Simulation summary

formula & symmetry & case & method & remark & result \\
\hline
gaseous Y(vinyl)Cl2 & - & name: dichloro(vinyl)yttrium & ωB97M-V//ωB97X-D3(BJ) & not checked against measurements & vertical IP 9.99 eV; adiabatic ionization energy (AIE) including structural rearrangement of the cation 8.74 eV; EA_v 0.72 eV; adiabatic electron affinity EA_ad 0.99 eV; VDE of the anion 1.20 eV \\
amorphous InGaZnO4 of low density (5.53 g/cm³) & - & O atom (bonded to 3 In and 1 Ga; 2.77 Å from the defect) at an O vacancy (charge 0; the missing O was bonded to 2 Ga and 3 Zn; nearest metals Zn at 1.7 Å, Ga at 1.7 Å, Ga at 2.3 Å, Zn at 2.4 Å and Zn at 2.5 Å) & LAK on r2SCAN geometries & such values missed their lab check; a learned potential made the glass & C_Q(¹⁷O) -2.46 MHz \\
TiAl & P4/mmm & O migration by the interstitial mechanism, in the fastest direction, nearly isotropic, under 1 bar each of H2O and H2, as if the solution stayed dilute and no compound formed & PBEsol + harmonic transition-state theory on rescaled r2SCAN geometries and vibrations & not checked against measurements; run without spin, though r2SCAN would give the crystal moments; a lower path may have been missed; reaching this path from the most stable site may cost more; beyond the dilute limit, so only a formal value & log10 P (permeability in atoms/m/s, T = 100 °C) 21.2; log10 P (permeability in atoms/m/s, T = 400 °C) 20.9; log10 P (permeability in atoms/m/s, T = 800 °C) 21.0 \\
native copper oxide modeled as Cu2O(100) with 5.6 bridging OH nm⁻² & - & reaction [C2H3O2]* + MoCl5 → Cl* + [C2H3O2]MoCl4* at a full inhibitor layer of acetic acid (bound by AcOH + OH* → C2H3O2* + H2O; 5.6 per nm²), less one molecule per cell,, 1.43 nm² cell & r2SCAN+rVV10 & not checked against measurements; from a constrained structure, not a true saddle; the constraint may raise the top & apparent barrier (transition state vs. separated reactants) -1.21 eV; activation barrier from the adsorbed state 0.67 eV \\
gas-phase reaction GeCl3(NHEt) → GeHCl3 + HN=CHMe & - & - & transition-state theory on CCSD(T)//PBE0-D3(BJ) & not checked against measurements & log10[k∞(200 °C)/s⁻¹] -19.5; log10[k∞(300 °C)/s⁻¹] -13.8; log10[k∞(400 °C)/s⁻¹] -9.8 \\
the aqueous cleavage of the Si-O bond of Si(OSiH3)F2-OSiH3 (a cluster model of SiO2) by H2O2 (keeping its O-O bond) & - & 3 further explicit waters, etchant at 1 mol/L, associative path & ωB97M-V/SMD//B3LYP-D4 & this method missed its lab check & gas-phase electronic contribution to ΔG‡ at 25 °C 15.2 kJ mol⁻¹; contribution of implicit solvation to the free energy of activation at 25 °C -2.4 kJ mol⁻¹; ZPE contribution to ΔG‡ at 25 °C 3.0 kJ mol⁻¹; thermal enthalpy term ΔH‡_therm of the Gibbs energy of activation at 25 °C -0.7 kJ mol⁻¹; entropic contribution (−TΔS‡) to the Gibbs free energy of activation at 25 °C 57.7 kJ mol⁻¹ \\
reaction Ru(CH2CHCHCH2)(PhEt)(g) + 4 CH3OH(g) → Ru(s) + 3 CH3CH2CHCH2(g) + 4 HCHO(g) & - & PhEt: ethylbenzene & ωB97M(2) with measured sublimation enthalpies & the same calculation in ωB97M-V missed its lab check & reaction enthalpy ΔH at T = 298 K 2.17 eV \\
interstitial Ba in a-SiN:H with 20 at.% H & - & charge +2, Fermi level at mid-gap, mean over cells' lowest sites & PBEsol on r2SCAN geometries & not checked against measurements; the glass is a bond-switching model; the guest binds to a flaw of the glass in some cells & incorporation energy with respect to bulk Ba -1.63 eV; solution energy relative to a free Ba atom -3.75 eV \\